Within DFT-PBEsol, the Cr-Pt-Al compound CrPt$_2$Al$_4$ (space group #166) is found to have a volume per atom of 15 Å³/atom.
Within AM05, lanthanum chromium carbide (LaCrC$_2$) (space group #38) (spiral order, spins rotating in 120° steps) is found to have a maximum local spin moment of 0.621 μ_B.
the Sc-Hf-Tl-In compound Sc$_4$Hf$_2$TlIn (space group #123) was studied in hybrid DFT (HSE06), where its density of states within about 0.4 eV of the Fermi energy equals 0.771 states/eV per atom.
Within DFT-PBEsol, BaAgTeF (space group #129) is found to have a formation energy per atom of -2.0 eV per atom.
lanthanum lithium fluoride (LaLiF$_4$) (space group #123) was studied in DFT-PBEsol (remark: without LO-TO splitting), where its top zone-centre optical mode equals 393 1/cm.
Within DFT (r2SCAN), the Ta-V-Cr-Rh compound Ta$_2$V$_2$CrRh (space group #10) is found to have a density of states within about 0.4 eV of the Fermi energy of 0.718 states/eV per atom and a configurational energy (Amm2 ordering taken as zero) of 45.50 meV atom⁻¹.
Bi$_2$InGaC$_2$O$_2$ (space group #156) was studied in DFT (r2SCAN), where its formation energy per atom equals 0.0 eV per atom.
lead zinc sulfide (Pb$_2$Zn$_3$S$_5$) (space group #160) was studied in M06-HF, where its calculated band gap E$_g$ equals 5.8 eV.
gold(III) chloride (AuCl$_3$) (space group #14) (under 8 GPa pressure) was studied in rev-vdW-DF2, where its hole eff. mass (directional harmonic avg.) equals 0.992 m_0.
scandium nitride (Sc$_2$N$_3$) (space group #164) (same cell size and shape as U$_2$N$_3$) was studied in DFT-PBEsol, where its ⟨d$_{NN}$⟩ equals 2.244 Å and its average distance from the Sc site to its 7 nearest neighbors equals 2.354 Å.
Zr2Ru3NiSi2Ge (space group Amm2) was studied in DFT (r2SCAN), where its density of states within about 0.2 eV of the Fermi energy equals 0.586 states/eV per atom.
Within MACE-MPA-0 (machine-learned potential), YAl2 (space group Fd-3m) (remark: without LO-TO splitting) is found to have a top zone-centre optical mode of 317 1/cm.
Within DFT (LDA), palladium selenide (Pd$_2$Se$_3$) (space group #63) (remark: doubtful: the gap is so narrow that the bands may be crossed or inverted) is found to have a calculated E$_g$ (direct) of 0.330 eV.
Rb$_2$TiBr$_4$I$_2$ (space group #12) was studied in DFT (LDA), where its calculated E$_g$ (direct) equals 1.115 eV.
niobium telluride (Nb$_5$Te$_4$) (space group #87) (under uniaxial strain of +1% in the [001] direction) was studied in MS-B86bl, where its density of states within about 0.2 eV of the Fermi energy equals 0.604 states/eV per atom.
copper gallium aluminum telluride (CuGa$_4$AlTe$_8$) (space group #111) (under uniaxial strain of +3% in the [001] direction) was studied in hybrid DFT (HSE06), where its volume per atom equals 31 Å³/atom.